Simulation summary

[r2SCAN] rubidium scandium mercury bromide (RbScHgBr6) (space group P312): cell volume per atom = 36.9 Å³ per atom
[LDA] Li4 S1 Se1 (space group P4/mmm), (101) facet, slab thickness = 6.7 Å (remark: doubtful: it includes the strain energy of another functional's geometry): γ_surf = 0.41 J m⁻²
[r2SCAN] W-Pt compound WPt3 (space group P63/mmc), Nb incorporated on the W sublattice, 1/6 substitution: average DOS within approximately ±0.4 eV of the Fermi level = 0.527 states/eV per atom
[HSE06] As4 Ca5 P4 (space group C2/m), (010) facet, slab thickness = 6.0 Å: electron affinity (EA) = 1.94 eV